Calculated properties

Q: What does DFT-r2SCAN give for MgZn₂Be₂Te₅ (C2)?
A: The crystal density is 4.99 g/cm³, the energy relative to the most stable decomposition products is 25 meV per atom and the cohesive energy is 2.96 eV per atom.

Task: estimate the r²SCAN+rVV10 result for Nd₂B₂C₂TeSe (Aea2).
Answer: crystal density 6.55 g/cm³, energy relative to the most stable decomposition products 87 meV per atom and D(EF) 0.05 per eV per atom

Task: estimate the DFT-r2SCAN result for Ba₂AlTaO₆ (P6₃/mmc).
Answer: crystal density 7.35 g/cm³, energy relative to the most stable decomposition products 11 meV per atom and cohesive energy 6.54 eV per atom

Task: estimate the DFT-r2SCAN result for Nb₂Mo₂MnBeAlSi (P4/mbm).
Answer: crystal density 7.15 g/cm³, energy relative to the most stable decomposition products 143 meV per atom, cohesive energy 5.22 eV per atom and D(EF) 0.32 per eV per atom

Task: estimate the DFT-r2SCAN result for Nb₄N₅ (P-3m1).
Answer: crystal density 7.74 g/cm³, energy relative to the most stable decomposition products 177 meV per atom, cohesive energy 6.59 eV per atom and D(EF) 0.38 per eV per atom

Task: estimate the DFT-r2SCAN result for Ba3Nb4O12 (Im-3m).
Answer: crystal density 6.09 g/cm³, energy relative to the most stable decomposition products 11 meV per atom, cohesive energy 6.58 eV per atom and D(EF) 0.20 per eV per atom

When BiIrSe (P213) is measured, the density is 12.82 g/cm³ (pyrite type, 298 K, ordered, X-ray density).
Task: estimate the r²SCAN+rVV10 result for BiIrSe (P213).
Answer: crystal density 12.64 g/cm³, energy relative to the most stable decomposition products -79 meV per atom and cohesive energy 4.61 eV per atom

Task: estimate the DFT-r2SCAN result for Sc₄Ti₄Nb₈C₁₂ON₄ (Cm) (spin-unpolarized).
Answer: crystal density 6.04 g/cm³, cohesive energy 7.11 eV per atom and D(EF) 0.258 per eV per atom

Q: What does r²SCAN+U give for Ba₂NdFe₃O₉ (P-3c1)?
A: The crystal density is 6.65 g/cm³.

In the lab, BaO (Fm-3m) shows a density of 5.992 g/cm³ (cubic, single crystal, 298 K) and a cohesive energy of 983 kJ/mol, or 5.09 eV per atom (298.15 K, enthalpy of atomisation at 298 K).
Q: What does DFT-r2SCAN give for rock-salt BaO (Fm-3m)?
A: The crystal density is 5.98 g/cm³, the energy relative to the most stable decomposition products is -511 meV per atom and the cohesive energy is 5.20 eV per atom.

Q: What does optB86b-vdW give for CsLiO (P2₁/c)?
A: The crystal density is 4.47 g/cm³ and the energy relative to the most stable decomposition products is 22 meV per atom.

Task: estimate the DFT-r2SCAN result for Bi₃GaMo₂O₁₂ (P-4).
Answer: crystal density 7.05 g/cm³, energy relative to the most stable decomposition products 18 meV per atom and cohesive energy 4.87 eV per atom